Simulation summary

Q: What does transition-state theory on r2SCAN+rVV10 give for the reaction [C6H13S]* + Mo(CO)6 → [C6H13S]Mo(CO)5* + CO at a full inhibitor layer of hexanethiol (bound by HexSH → C6H13S* + ½ H2; 5.6 per nm²), less one molecule per cell, on bare TiN(100) (1.78 nm² cell, gas at 10 Pa) (remark: not checked against measurements; a higher saddle may lie on the way; from a constrained structure, not a true saddle; with estimated vibrations)?
A: The Arrhenius activation energy for reaction from the adsorbed state (250 °C) is 2.76 eV, the log10(A / s⁻¹) for the reaction from the adsorbed state at 250 °C is 10.6, the log10 of the forward rate constant from the adsorbed state (s⁻¹) at 250 °C is -16.0 and the log10 of the reactive sticking coefficient at 250 °C is -28.2.

Q: What does transition-state theory on optB88-vdW//r2SCAN+rVV10 give for the reaction O-H* + MoCl5 → O-MoCl4* + HCl at a full inhibitor layer of bis(dimethylamino)dimethylsilane (bound by SiMe2(NMe2)2 + H* → SiC4H12N* + C2H7N; 1.7 per nm²), less one molecule per cell, on a-HfO2 slab with 6.7 surface OH per nm² (1.19 nm² surface unit cell, gas-phase pressure of 10 Pa) (remark: not checked against measurements; an unconfirmed saddle; its electronic state is in doubt; one patch of a glass that a learned potential made; with estimated vibrations)?
A: The log10 of the net rate per site in s⁻¹ at 250 °C, ignoring competing reactions is 4.1, the log10 of the net rate per site in s⁻¹ at 400 °C, ignoring competing reactions is 4.1 and the log10 of the net rate per site in s⁻¹ at 550 °C, ignoring competing reactions is 4.0.

Q: What does transition-state theory on r2SCAN+rVV10 give for the reaction CoCp(CO)2 → Co(C5H5)(CO)* + CO (CoCp(CO)2 = dicarbonyl(cyclopentadienyl)cobalt) at a full inhibitor layer of acetic acid (bound by AcOH + OH* → C2H3O2* + H2O; 3.4 per nm²) on amorphous SiO2 with 4.1 OH per nm² (1.45 nm² cell, gas at 10 Pa) (remark: not checked against measurements; from a constrained structure, not a true saddle; one patch of a glass that a learned potential made; the slab has a lower form; with estimated vibrations)?
A: The log10(A / s⁻¹) for the reaction from the adsorbed state at 250 °C is 13.1 and the log10 of the forward rate constant from the adsorbed state (s⁻¹) at 250 °C is -9.9.

Task: estimate the transition-state theory on r2SCAN+rVV10 result for the reaction RuO4 → RuO3* + O* on (2×1)-O/W(110) with 1/2 ML of O at 3-fold sites (1.13 nm² surface unit cell, gas-phase pressure of 10 Pa) (remark: this method missed its lab check on sticking probabilities; a bond of the adsorbed molecule is much longer than in the gas; a higher saddle may lie on the way; a lower path may exist; includes a rearrangement of the surface; other bonds change too; the product can fall back, so it assumes a further step that takes 1 s).
Answer: log10 of the net rate per site in s⁻¹ at 150 °C, ignoring competing reactions 0.8, log10 of the net rate per site in s⁻¹ at 250 °C, ignoring competing reactions 0.7, log10 of the net rate per site in s⁻¹ at 350 °C, ignoring competing reactions 0.6 and log10 of the net rate per site in s⁻¹ at 450 °C, ignoring competing reactions 0.6

Task: estimate the transition-state theory on rev-vdW-DF2//r2SCAN+rVV10 result for the reaction [C6H13S]* + Ru(EtCp)2 → EtCp* + [C6H13S]Ru(EtCp) (Ru(EtCp)2 = bis(ethylcyclopentadienyl)ruthenium) at a full inhibitor layer of hexanethiol (bound by HexSH → C6H13S* + ½ H2; 5.7 per nm²), less one molecule per cell, on clean (0001) facet of Ru (1.57 nm² surface unit cell, gas-phase pressure of 10 Pa) (remark: not checked against measurements; an inhibitor lifts off the surface, over an unknown barrier; from a constrained structure, not a true saddle; includes a rearrangement of the surface; the top may be a constrained point on the way into the layer; with estimated vibrations).
Answer: log10 of the forward rate constant from the adsorbed state (s⁻¹) at 250 °C -21.5

Q: What does transition-state theory on r2SCAN+rVV10 give for the reaction Ru(EtCp)2 → C14H17Ru* + H* (by C-H scission; Ru(EtCp)2 = bis(ethylcyclopentadienyl)ruthenium) at a full inhibitor layer of 1-hexene (bound by BuCHCH2 → C6H11* + ½ H2; 2.7 per nm²) on clean (111) facet of Cu (1.48 nm² surface unit cell, gas-phase pressure of 10 Pa) (remark: not checked against measurements; an unconfirmed saddle; assumes that the H is carried off; with estimated vibrations)?
A: The log10 of the net rate per site in s⁻¹ at 150 °C, ignoring competing reactions is -7.3, the log10 of the net rate per site in s⁻¹ at 250 °C, ignoring competing reactions is -6.0 and the log10 of the net rate per site in s⁻¹ at 350 °C, ignoring competing reactions is -5.1.